DFT results

| Formula | Space group | Method | ⟨μ_spin(V)⟩ including induced moments [μB] |
|---|---|---|---|
| VSm7O4Se8 | Pbam, #55 | r2SCAN meta-GGA | 2 |